Computed values

According to r2SCAN, monoclinic yttrium oxytungstate(013) surface (remark: may be polar) has a specific surface energy of 1.16 J/m2.
At the r2SCAN level, the (101) surface of Er2Rh3Ga5 (Ibam) shows a specific surface energy of 1.35 J/m2.
According to r2SCAN, the (101) surface of CoSn₂ (cobalt distannide) (I4/mcm, no. 140) has a specific surface energy of 0.72 J/m2.
According to r2SCAN, half-Heusler MgCuSb(110) surface has a specific surface energy of 0.83 J/m2.
At the r2SCAN level, Ca₄Ta₆O₁₉(110) surface (I23, no. 197) shows a specific surface energy of 1.04 J/m2.
According to r2SCAN, hexagonal rhenium diboride(202̄1) surface (P6₃/mmc, no. 194) has a specific surface energy of 3.71 J/m2.
At the r2SCAN level, W₂Mo₃(105) surface (I4/mmm, no. 139) shows a specific surface energy of 3.22 J/m2.
According to r2SCAN, CePd₂Ga₃(112̄1) surface (P6/mmm, no. 191) has a specific surface energy of 1.26 J/m2.
At the r2SCAN+U+rVV10 level, Ni(NO₃)₂·2H₂O(111̄) surface (P2₁/c, no. 14) shows a specific surface energy of 0.35 J/m2.
At the r2SCAN level, L12 scandium trialuminide(110) surface (Pm3̄m, no. 221) shows a specific surface energy of 1.56 J/m2.
According to r2SCAN, LaNb₃O₉(101̄) surface (P2₁/m, no. 11) has a specific surface energy of 0.52 J/m2.
According to r2SCAN, Sr₅Ga₆O₁₄(101) surface (P2₁/c, no. 14) has a specific surface energy of 0.95 J/m2.
At the r2SCAN level, the (0001) surface of Li2GeF6 (P321) shows a specific surface energy of 0.50 J/m2.
At the r2SCAN+D4 level, AsTeSe₄(001) surface (C2/m, no. 12) shows a specific surface energy of 0.20 J/m2.
According to r2SCAN, the (11-2) surface of Ni8GeSi7 (P-1) (no spin) has a specific surface energy of 1.83 J/m2.
At the r2SCAN level, ZnZrN₂(110) surface (Pna2₁, no. 33) (remark: may be polar) shows a specific surface energy of 1.68 J/m2.